compound & symmetry & theory & inverse range of the screening [Å⁻¹] \\
\hline
CuHgZnBeAlTe5 & C2 & a fit to the RPA's screening (on r2SCAN's bands) & 1.17 \\